DFT results

hybrid DFT (HSE06) gives monoclinic Ga2Al4N3P3 (No. 8) a distance from aluminum to the closest atom in its first coordination shell of 1.879 Å and a longest Al–neighbour distance in the first coordination sphere of 2.002 Å.